Task: estimate the r2SCAN meta-GGA result for Nb₅Co₉Ga₃Ge₂ [P-4].
Answer: site magnetic moment (max.) 1.38 μ_B, magnetisation μ0M 0.41 T, absolute DOS spin polarization at EF 100 % and min(E_non-FM) − EFM 74 meV per magnetic atom

Q: What does a fit to the RPA's screening (on r2SCAN's bands) give for Tl₂SiCl₆ [P6₃mc]?
A: The reciprocal screening length is 1.28 Å⁻¹.

Q: What does r2SCAN meta-GGA give for Cs₂KBiF₆ [Fm-3m]?
A: The mass density is 4.73 g/cm3, the formation energy ΔEcp relative to the most competing phases is 5 meV atom⁻¹ and the cohesive energy per atom is 3.83 eV per atom.

Task: estimate the r2SCAN meta-GGA result for zirconium silicon selenide (ZrSiSe) [P4/nmm].
Answer: formation energy per atom -1.21 eV per atom

Task: estimate the r2SCAN+rVV10 result for K₂TeSe₃ [Cc].
Answer: calculated VBM–CBM gap 2.27 eV

Q: What does HSE06 hybrid DFT give for calcium orthogermanate (Ca₂GeO₄) [Pnma]?
A: The calculated VBM–CBM gap is 5.45 eV.

Q: What does r2SCAN meta-GGA give for Gd₂Os₅Ga₉ [I4/mmm]?
A: The average volume per atom is 15.9 Å³/atom.

Q: What does r2SCAN meta-GGA give for cubic iron(III) fluoride [Pm-3m]?
A: The magnetic moment per atom is 0.00 μB per atom.